DFT results

1. CH₂CH(O)CHCH* → CH₂CHO* + C₂H₂* on Mo(110): RPBE//rev-vdW-DF2 (remark: the barrier may be too low, as DFT didn't follow the whole path) ETS − EIS, with the adsorbed reactant as initial state 0.32 eV
2. splitting of surface-bound CH₂OH into surface-bound HCHO and one hydrogen adatom on the nickel/silicon-terminated (010) face of NiSi (b the shortest axis, c the longest): optB88-vdW//rev-vdW-DF2 (remark: the same calculation in rev-vdW-DF2 missed its lab check) ETS − EIS, with the adsorbed reactant as initial state 0.35 eV
3. the reaction OH* → H* + O* on N-terminated ε-TaN(10-11): rev-vdW-DF2 (remark: this method missed its lab check) ETS − EIS, with the adsorbed reactant as initial state 0.68 eV
4. CH₂C* dissociation into CH₂* and C* on Cu(111): r2SCAN+rVV10//rev-vdW-DF2 (remark: the same calculation in rev-vdW-DF2 missed its lab check) ETS − EIS, with the adsorbed reactant as initial state 2.49 eV